Simulation summary

When AgW2O2Br6 in Cm is calculated with r2SCAN+U+rVV10, the formation enthalpy is -0.95 eV per atom.
When the rubidium yttrium zirconium sulfide Rb3Y2ZrS6 in C2/m, No. 12 is calculated with r2SCAN+rVV10, the volume per atom is 25.7 Å³ per atom.
We ran DFT (r2SCAN) on intermetallic ScMgPdIn in F-43m, No. 216 and found that its Drude plasma frequency is 5.44 eV, its RMS Fermi velocity is 6.22 ×10⁵ m/s and its interconnect figure of merit ρλ is 11.3 ×10⁻¹⁶ Ω m².
We ran DFT (r2SCAN) on CaMg3GeN4 in I41/a and found that its elastic constant C16 is -3.6 GPa.
We ran DFT (r2SCAN) on CmP3O9·3H2O in P-6 and found that its volume per atom is 10.6 Å³ per atom.
When NiMn(OH)2Cl2 in P3m1, No. 156 is calculated with r2SCAN+U+rVV10, the energy above the convex hull is 37 meV per atom and the volumetric mass density is 3.55 g/cm3.
When the sodium strontium uranium fluoride NaSr2UF8 in I4/mmm, No. 139 is calculated with r2SCAN+U shifted to the HSE06 gap, the refractive index in the long-wavelength limit is 1.51, the electronic dielectric constant is 2.28, the refractive index at 589 nm is 1.53, the long-wavelength refractive-index anisotropy is 0.004, the optical anisotropy Δn (589 nm) is 0.004 and the direct absorption onset at α = 1 μm⁻¹ is 3.38 eV.
When C10H13Cl3CoN4 in Cc, No. 9 is calculated with r2SCAN+rVV10, the μ_0M_s is 0.10 T.